Q: What does DFT-HSE06 give for a defect pair of the H interstitial and a F-for-O substitution in θ-Al2O3 (C2/m) (charge -1, spin 1/2, on the O site with 3 Al at a mean 1.83 Å, about C1 symmetry, nucleus: Al with 4 O at 1.78 to 1.83 Å, 2.61 Å from the atom with the most spin) (remark: this charge is never the stable one; the isotropic part lacks core polarization)?
A: The smallest-magnitude principal value of the ²⁷Al hyperfine tensor is 168 MHz, the intermediate-magnitude principal value of the ²⁷Al hyperfine tensor is 168 MHz and the largest-magnitude principal component of A(²⁷Al) is 213 MHz.

Task: estimate the DFT-HSE06 result for a defect pair of a N interstitial and a Si-for-Al substitution in AlN (charge -1, spin 1/2, about C1 symmetry, nucleus: Al with 4 N at 1.89 to 1.91 Å, 2.69 Å from the atom with the most spin) (remark: this charge is never the stable one; the isotropic part lacks core polarization).
Answer: smallest-magnitude principal value of the ²⁷Al hyperfine tensor 10.1 MHz, intermediate-magnitude principal value of the ²⁷Al hyperfine tensor -10.4 MHz and largest-magnitude principal component of A(²⁷Al) -10.5 MHz